First-principles data

## ordered Ge0.75Si0.25 in Pmma, +3% (010) biaxial strain
rSCAN results
strain-induced change in total energy: 21.77 meV atom⁻¹
average in-plane stress (tensile positive): 4.835 GPa

## Cd3STe2 in Imm2, -1% (001) biaxial strain
r²SCAN results
strain-induced change in total energy: 0.848 meV atom⁻¹
average in-plane stress (tensile positive): -0.432 GPa

## AgHg2BSe4 in I-4, -1.6% biaxial strain in the (001) plane
GGA-PBEsol results
strain-induced change in total energy: 2.250 meV atom⁻¹
average in-plane stress (tensile positive): -0.977 GPa

## B4 zinc oxide, +1.6% (11-20) biaxial strain
PET-OMAD-S (machine-learned potential) results
strain-induced change in total energy: 3.341 meV atom⁻¹
average in-plane stress (tensile positive): 2.898 GPa

## BeMg2S3 in Cc, [010]–[001] shear strain: +3%
r²SCAN results
strain-induced change in total energy: 2.035 meV atom⁻¹
τ_shear: 1.109 GPa

## Br3Pb in C2/m, [100]–[010] shear strain: +3.38%
r2SCAN+rVV10 results
strain-induced change in total energy: 1.477 meV atom⁻¹
τ_shear: 0.418 GPa

## ordered Ac2Se1.5S0.5Te in Cm, uniaxial strain ∥ [010]: +1%
r²SCAN results
strain-induced change in total energy: 0.454 meV atom⁻¹
σ (uniaxial, tension positive): 0.416 GPa

## scrutinyite (lead dioxide), uniaxial strain ∥ [100]: +0.5%
SCAN results
strain-induced change in total energy: 0.547 meV atom⁻¹
σ (uniaxial, tension positive): 0.621 GPa

## ordered Cd0.25Hg0.25Zn0.5Se in Cm, uniaxial strain ∥ [100]: +2%, transverse dimensions constant
r²SCAN results
strain-induced change in total energy: 2.806 meV atom⁻¹
σ (uniaxial, tension positive): 1.714 GPa

## AlBN2 in P3m1, -0.5% (0001) biaxial strain
PET-MAD-S 1.6 (machine-learned potential) results
strain-induced change in total energy: 0.763 meV atom⁻¹
average in-plane stress (tensile positive): -3.017 GPa

## BaTa2O6 in P-31m, -3% biaxial strain in the (11-20) plane
SevenNet-l3i5 (machine-learned potential) results
strain-induced change in total energy: 12.50 meV atom⁻¹
average in-plane stress (tensile positive): -4.163 GPa

## CNNb2Ta2 in P3m1, +2% (11-20) biaxial strain
PET-OMat-S (machine-learned potential) results
strain-induced change in total energy: 14.70 meV atom⁻¹
average in-plane stress (tensile positive): 8.195 GPa

## chalcopyrite CuBSe2 in I-42d, -4.5% biaxial strain in the (100) plane
r²SCAN results
strain-induced change in total energy: 34.49 meV atom⁻¹
average in-plane stress (tensile positive): -7.506 GPa

## AgCuSc2Se4 in I-42m, +1.5% uniaxial strain along [001], other dimensions held
r²SCAN results
strain-induced change in total energy: 1.104 meV atom⁻¹
σ (uniaxial, tension positive): 0.909 GPa

## Li2LaAlO4 in I-42m, +1.6% biaxial strain in the (110) plane
r²SCAN results
strain-induced change in total energy: 3.104 meV atom⁻¹
average in-plane stress (tensile positive): 2.678 GPa

## Al2As3Ga4P3 in P-4m2, uniaxial strain ∥ [100]: +3%
PET-OMat-S (machine-learned potential) results
strain-induced change in total energy: 6.569 meV atom⁻¹
σ (uniaxial, tension positive): 3.125 GPa

## foordite (tin niobate), uniaxial strain ∥ [100]: -3.6%, transverse dimensions constant
r²SCAN results
strain-induced change in total energy: 10.91 meV atom⁻¹
σ (uniaxial, tension positive): -7.611 GPa

## MgZnTe2 in P-4m2, -2.4% uniaxial strain along [001]
TM results
strain-induced change in total energy: 1.326 meV atom⁻¹
σ (uniaxial, tension positive): -0.847 GPa

## antifluorite magnesium silicide, +1% (110) biaxial strain
WC results
strain-induced change in total energy: 1.630 meV atom⁻¹
average in-plane stress (tensile positive): 1.267 GPa

## As2Ni2Sr in I4/mmm, +3% (100) biaxial strain, out-of-plane dimension fixed
MACE-MPA-0 (machine-learned potential) results
strain-induced change in total energy: 13.32 meV atom⁻¹
average in-plane stress (tensile positive): 3.622 GPa

## AlAs2Ga2P in P3m1, -0.75% (0001) biaxial strain
GFN1-xTB (tight binding) results
strain-induced change in total energy: 1.065 meV atom⁻¹
average in-plane stress (tensile positive): -1.011 GPa

## Pb2Cd2S3Te in Pm, +4.5% uniaxial strain along [010]
optB88-vdW results
strain-induced change in total energy: 5.545 meV atom⁻¹
σ (uniaxial, tension positive): 1.288 GPa

## AlAuZr in P63/mmc, uniaxial strain ∥ [11-20]: -3%
PET-OMAD-S (machine-learned potential) results
strain-induced change in total energy: 8.546 meV atom⁻¹
σ (uniaxial, tension positive): -5.072 GPa

## C3Si2Zr in Imm2, uniaxial strain ∥ [010]: -1.5%
GGA-PBEsol results
strain-induced change in total energy: 1.595 meV atom⁻¹
σ (uniaxial, tension positive): -2.861 GPa